When InGaTeS (Pm) is calculated with r2SCAN (remark: doubtful: it includes the strain energy of another functional's geometry), the energy of mixing from Ga2TeS and In2TeS in the R3m structure is 13.85 meV/atom.